## cubic Y2O3 in Ia-3, Hf on Y's site next to a vacancy of Y, charge -2, on the Y site with 6 O at 2.28 Å and the Y site with 6 O at 2.25 to 2.33 Å
r²SCAN results
Bader charge of Y (one atom 5.2 Å from the defect's centre): 2.19 e

## one He atom on free-standing pristine monolayer 1H-MoSe2, at the transition state for passing through
r²SCAN+rVV10 results
distance from the sheet's mid-plane: 0.74 Å
Bader charge of He: -0.12 e
shortest distance from the guest He to the sheet's Mo: 1.92 Å
widening of the opening (mean in-plane move of the nearest atoms away from the guest): 0.09 Å
largest displacement of an atom of the sheet: 0.24 Å
deformation energy of the sheet: 0.88 eV

## polar orthorhombic (Pca21) Hf0.5Zr0.5O2 with Sc on 6.25% of the cation sites and Cl on 3.12% of the anion sites, stress-free, one quasi-random Hf15Zr15Sc2O62Cl2 cell, lowest unconstrained path found for polarization reversal in 32 formula units
r²SCAN results
remark: not checked against measurements
switching barrier: 45.8 meV per formula unit

## m-HfO<sub>2</sub> (111) slab in vacuum (P21/c, 6 cation layers), bare, 1 Ti_Hf per 49 Å² cell, dopants in the second cation layer
r²SCAN+rVV10 results
remark: not checked against measurements
mean effective coordination number of Ti: 5.6
mean bond length of Ti: 1.990 Å
mean Bader charge of Ti: 2.34 e
mean change in the bond vectors far from the dopants: 0.00 Å

## Na/InAs(110) (single adatom, bare surface)
GGA-PBEsol results
remark: the same calculation in r2SCAN+rVV10 missed its lab check on barriers
hopping diffusion barrier in the easiest direction: 0.150 eV
hopping diffusion barrier in the second easiest direction: 0.584 eV

## aqueous [Fe(CH2N5)(CH3N5)(OH)2(H2O)2], octahedral, sextet, ligand bound by 2 ring N, protonated at ring N; ligand, in any protonation state: 5-aminotetrazolate
B3LYP-D4/C-PCM with no outer waters results
highest harmonic wavenumber: 3824 cm-1

## baddeleyite (zirconium(IV) oxide), Nb–O complex (Nb<sub>Zr</sub>–O<sub>i</sub>), charge 0, spin 1/2, about C1 symmetry, nucleus: O with 2 O at 2.03 to 2.31 Å and 3 Zr at 2.12 to 2.36 Å, part of the defect and with the most spin
r²SCAN on HSE06 geometries results
remark: this charge is never the stable one; in a test radical the isotropic part was over 25% off the all-electron value
isotropic ¹⁷O hyperfine coupling a: -88.7 MHz
axial ¹⁷O hyperfine coupling b (A∥ = a + 2b): -91.3 MHz

## polar orthorhombic (Pca21) Hf0.75Zr0.25O2 with Ge on 3.12% of the cation sites, stress-free, one quasi-random Hf23Zr8GeO64 cell, uniform polarization reversal with the polar and spacer layers swapping roles
r²SCAN results
remark: not checked against measurements; another path to the same state is lower
switching barrier: 46.3 meV per formula unit

## the gas-phase protolysis Pt(CH2CHCH2)2 + CH3CH2OH → Pt(CH2CHCH2)(CH3CH2O) + CH3CHCH2
PBE0-D3(BJ)//ωB97X-D3(BJ) results
remark: the same calculation in ωB97M-V missed its lab check on activation energies; the saddle lies below the separated products
activation enthalpy at 298 K (from separated reactants, singlet path): 49.2 kJ/mol

## amorphous In-Ga-Zn oxide (In:Ga:Zn = 4:1:1), O atom (bonded to 2 In, 1 Ga and 1 Zn; 3.11 Å from the defect) at an O vacancy (charge 0; the missing O was bonded to 2 In and 1 Ga; nearest metals Ga at 1.6 Å, In at 1.8 Å, In at 2.5 Å, In at 3.3 Å and In at 3.5 Å)
r²SCAN results
remark: such values missed their lab check; a learned potential made the glass
quadrupole coupling C_Q of ¹⁷O: -2.32 MHz
field-gradient asymmetry η: 0.68

## the gas-phase oxidative addition Ir(MeCp) + HBr → IrH(MeCp)Br
ωB97X-D3(BJ) results
reaction entropy at 298 K and 1 bar: -160.7 J/(mol K)
zero-point contribution to the reaction enthalpy: 13.1 kJ/mol

## zinc-blende gallium monophosphide, P on the Ga site (P<sub>Ga</sub>), charge -1, spin 1/2, about C3v symmetry, nucleus: Ga with 4 P at 2.36 Å, 7.77 Å from the atom with the most spin, mean of 6 alike
r²SCAN on HSE06 geometries results
net spin on the atom (in its Voronoi cell): 0.006 electrons

## ferroelectric lithium metaniobate in R3c, No. 161, Cu replacing Nb (Cu<sub>Nb</sub>)
G0W0 from r²SCAN + r²SCAN relaxation energies results
remark: less sure for a partly filled d or f shell; the host's gap is unsure; a doubtful quasiparticle; not converged with the cell's size; not checked against measurements
transition level above valence band (-3/-4): 4.66 eV

## gaseous Rh(CH3O)2Cl
ωB97M-V//ωB97X-D3(BJ) results
energy of the triplet relative to the singlet: 21.1 kJ/mol

## bare p(2×2) buckled-dimer (100) surface of silicon modified by adding 6.8 HCl per square nanometer, recoil ejection of H from the surface, H coordinated to 1 Si of the surface, topmost atom 1.87 Å higher, H kicked straight out along the normal, lateral cell area 1.18 nm², 0 K
r²SCAN molecular dynamics results
remark: not checked against measurements
outward kinetic energy left to the H once it has escaped (estimated after a recoil of 3.861 eV): 0.09 eV
outward kinetic energy left to the H once it has escaped (estimated after a recoil of 4.032 eV): 0.33 eV
outward kinetic energy left to the H once it has escaped (estimated after a recoil of 4.368 eV): 0.75 eV
outward kinetic energy left to the H once it has escaped (estimated after a recoil of 5.127 eV): 1.58 eV

## CoCl<sub>2</sub>(a) → CoCl(a) + Cl(a) on Si-terminated CoSi<sub>2</sub>(111) predosed to a coverage of 6.3 I atoms/nm², supercell area of 1.12 nm²
harmonic transition-state theory on rev-vdW-DF2 results
remark: this method missed its lab check on clean surfaces' barriers; the layer has a lower arrangement that the search missed; the saddle has no imaginary mode on a rigid slab; counts from the reactant's rearranged layer; the top may be too high, as its layer is in a higher form than the reactant's
log10 of the backward rate constant in s⁻¹ (300 °C, per site at unit coverages): 1.1
log10 of the reaction probability per collision from the gas (300 °C, if the layer doesn't block it): 0.0

## In vacancy near the interface of In<sub>0.5</sub>Ga<sub>0.5</sub>As strained in-plane to the InP(001) lattice, 3.7 Å from the interface 1 plane, in InP, coordinated to 4 P
HISS results
remark: one site in one model; the defect moves or rebonds away from this site; the same calculation in HSE06 missed its lab check
transition level above valence band of In0.5Ga0.5As (+1/-3): 0.73 eV

## adsorbed TaF<sub>5</sub> on Si-terminated TaSi<sub>2</sub>(10-12) carrying 6.5 pre-adsorbed I per nm², supercell area of 1.53 nm²
optB88-vdW//rev-vdW-DF2 results
remark: the same calculation in rev-vdW-DF2 missed its lab check on clean surfaces; the surface itself rearranges; an adsorbed state may be short-lived; the search may have missed a lower arrangement of the layer; it binds differently on the clean surface
change in adsorption energy from the clean surface (positive if weaker): 0.25 eV

## thermal ALD of NiSi on Ni/Si-terminated NiSi(010) (axes b < a < c) from NiCl2, then SiCl4, then H2, doses: 10 Pa for 2 s then 100 Pa for 10 s then 100 Pa for 10 s, with 5 s purges
a mean-field microkinetic model on rev-vdW-DF2 (worse than guessing on published processes) results
remark: this model missed its lab check; growth may be false or begin too cold, as the functionals may put it too far downhill; growth from the precursor alone may be false; saturation is unsure, as dense layers rebuild the surface; by-products leave only because the model's crowding weakens their binding; unlimited, CVD-like growth from an endless supply of gas, off the film's composition, with solid NiCl2 favoured
net Ni growth per cycle (300 °C): 7.9 atoms/nm²
net Si growth per cycle (300 °C): 0.00 atoms/nm²

## amorphous InGaZnO_x (In/Ga/Zn molar ratio 1/3/6), O atom (bonded to 1 Ga and 3 Zn; 3.37 Å from the defect) at an O vacancy with one H 2.9 Å away (charge -1; as H on metal; the missing O was bonded to 1 Ga and 3 Zn; the metals nearest to the vacant site are Zn at 1.7 Å, Ga at 1.7 Å, Zn at 1.7 Å, Zn at 2.6 Å and Zn at 2.9 Å)
LAK on r²SCAN geometries results
remark: such values missed their lab check; a learned potential made the glass; metals trap two of the electrons, and in HSE06 such forms are almost never as stable as charge +1
quadrupole coupling C_Q of ¹⁷O: -2.67 MHz

## Si–N bond cleavage in Si(CH<sub>3</sub>)(NH<sub>2</sub>)<sub>2</sub>-NHSiH<sub>3</sub> (SiCN cluster model) by two HF molecules in aqueous solution, associative mechanism, 3 additional explicit waters, preformed etchant complex at 1 mol/L
PBE0-D3(BJ)/SMD//B3LYP-D4 results
remark: this method missed its lab check; the change with temperature is unreliable; probably overstates the barrier, as another protonated group would leave first; ωB97M-V's Si-N barriers are far below those from measured etch rates
log10 of the Eyring rate per bond in s⁻¹ (80 °C, 1 mol/L of preassociated etchant): 6.4

## H interstitial in amorphous In-W-O (In:W = 5:1)
HSE06 results
remark: a learned potential made the glass; not checked against measurements; the RPA puts such levels lower in energy; single trapped electrons weren't searched, and may be lower in hybrids
standard deviation over samples of the transition level (+1/-1, between each charge's most stable site, counting only the hydride at -1): 0.08 eV
standard deviation over samples of the transition level (+1/-1, between each charge's most stable site): 0.12 eV

## anatase TiO<sub>2</sub>(001) surface hydroxylated with 4.7 singly coordinated (terminal) OH per nm², reaction O-H* + SiH2Cl2 → O-SiH2Cl* + HCl (first ligand exchange), 1.28 nm² supercell
HSE06-D3(BJ)//r²SCAN+rVV10 results
remark: r2SCAN+rVV10 missed its lab check on barriers; other bonds change too; the saddle covers only part of the step
transition-state energy (relative to the separated reactants): -0.11 eV
overall barrier (largest rise from any state to a later one, desorption included): 0.65 eV

## amorphous InGaZnO_x (In/Ga/Zn molar ratio 2/1/3), O atom (bonded to 1 In and 3 Zn; 3.58 Å from the defect) at interstitial H (charge +1; as a hydroxyl; nearest metals Zn at 2.4 Å, Zn at 2.5 Å, Zn at 2.6 Å, Ga at 2.9 Å and Zn at 3.2 Å)
r²SCAN results
remark: such values missed their lab check; a learned potential made the glass; includes a lasting rearrangement of the glass
quadrupole coupling C_Q of ¹⁷O: -1.84 MHz
field-gradient asymmetry η: 0.71

## monoclinic hafnium(IV) oxide, Lu–Sn complex (Lu<sub>Hf</sub>–Sn<sub>Hf</sub>), charge 0, spin 1/2, about C1 symmetry, nucleus: O with 3 Hf at 2.04 to 2.13 Å, 2.79 Å from the atom with the most spin
r²SCAN on HSE06 geometries results
remark: in a test radical the isotropic part was over 25% off the all-electron value
isotropic ¹⁷O hyperfine coupling a: -4.18 MHz
axial ¹⁷O hyperfine coupling b (A∥ = a + 2b): -4.61 MHz

## amorphous As2Se3, reaction As-As + HF → As-F + H-As of one molecule with one As-As bond, at one 2.55 Å bond picked for a low transition state, with the attacked As bonded to 2 Se and 1 As, and the leaving As to 2 Se and 1 As at angles of 101° and 103° to the bond
PBE0-D3(BJ) on r²SCAN+rVV10 geometries results
remark: the same calculation in r2SCAN+rVV10 missed its lab check on reaction energies; a learned potential made the glass
reaction energy (from the free gas and the empty glass, negative if favourable): 0.12 eV

## hydroxyl-terminated α-Al<sub>2</sub>O<sub>3</sub>(0001) (15.3 μ-OH/nm²), band of the O-H stretch of hydrogen-bonded OH bonded to two Al (2 modes per cell) at the reacting site before the step O-H* + HfBr4 → O-HfBr3* + HBr, 1.4 nm² surface cell
r²SCAN+rVV10 results
mean length of the stretching bonds: 0.973 Å
Cartesian force constant between the bond's two atoms (along the bond): 43.7 eV/Å²
hydrogen-bond length from H to O: 2.08 Å

## NH<sub>2</sub>/NH-terminated β-Si<sub>3</sub>N<sub>4</sub>(0001) (6.0 NH<sub>2</sub> nm⁻², 6.0 NH nm⁻²), reaction N-Zr(NMe2)3* + NH3 → N-Zr(NH2)(NMe2)2* + HNMe2 (co-reactant's ligand exchange; following N-H* + Zr(NMe2)4 → N-Zr(NMe2)3* + HNMe2; the grafted Zr is bonded to one NH and one NH2 of the surface), 1.50 nm² supercell
transition-state theory on rev-vdW-DF2//r²SCAN+rVV10 results
remark: r2SCAN+rVV10 missed its lab check on barriers
log10 of the rate of crossing the barrier in s⁻¹ (from the gas at 1 Torr, per free site, 100 °C): -2.2
log10 of the rate of crossing the barrier in s⁻¹ (from the gas at 1 Torr, per free site, 200 °C): -1.5
log10 of the rate of crossing the barrier in s⁻¹ (from the gas at 1 Torr, per free site, 300 °C): -1.0
log10 of the rate of crossing the barrier in s⁻¹ (from the gas at 1 Torr, per free site, 400 °C): -0.6
log10 of the rate constant of crossing the barrier in s⁻¹ (from the adsorbed state, 100 °C): 1.0
log10 of the rate constant of crossing the barrier in s⁻¹ (from the adsorbed state, 200 °C): 3.3

## reaction SiF<sub>4</sub>* → SiF<sub>3</sub>* + F* on Si-terminated IrSi(011) (axes b < a < c) precovered with 5.1 Cl per nm², supercell area of 1.57 nm²
harmonic transition-state theory on rev-vdW-DF2 results
remark: this method missed its lab check on clean surfaces' barriers; the layer rearranges into a higher form than its reference, and a lower one may exist
log10 of the forward rate constant in s⁻¹ (200 °C): -3.2
log10 of the forward rate constant in s⁻¹ (300 °C): -0.7
log10 of the forward rate constant in s⁻¹ (400 °C): 1.1
log10 of the backward rate constant in s⁻¹ (300 °C, per site at unit coverages): 1.4
log10 of the reaction probability per collision from the gas (300 °C, if the layer doesn't block it): -14.4

## gas-phase dissociative electron attachment e⁻ + Ni(allyl)2 → Ni(allyl) + allyl⁻
CCSD(T)//ωB97X-D3(BJ) results
remark: not checked against measurements; some of this molecule's thresholds have a large triples correction
thermochemical threshold energy at 0 K: 3.40 eV

## threefold-coordinated N with a dangling bond (bonded to three Ga) near the Al<sub>2</sub>SiO<sub>5</sub>/GaN(0001) interface, 1.1 Å into the GaN from interface 2, the N face, (000-1), of GaN against Al2SiO5, total charge 0, reaction: N-H + H′2 → N-H′ + HH′
r²SCAN+rVV10 + transition-state theory with a kT/h prefactor results
remark: one path at one site in one model; not checked against measurements
log10 of the zero-point-corrected forward rate per second (at 125 °C): -4.9
log10 of the zero-point-corrected forward rate per second (at 400 °C): 2.6
log10 of the zero-point-corrected reverse rate per second (at 125 °C): -4.9
log10 of the zero-point-corrected reverse rate per second (at 400 °C): 2.6

## ScF3(100) at its fivefold site, ligand transfer F* + TiCl4 → Cl* + TiFCl3, which hands Cl to a top Sc atom (originally bonded to 5 F), 1.62 nm² cell
HSE06-D3(BJ)//r²SCAN+rVV10 results
remark: r2SCAN+rVV10 missed its lab check on barriers; a higher saddle may lie on the way; a lower path may exist; a more strongly bound state lies off this path
overall barrier (largest rise from any state to a later one, desorption included): 1.50 eV